revPBE predicts that GaBAs2 (R3m) (-1.5% (0001) biaxial strain) has a volume of 19 Å³/atom.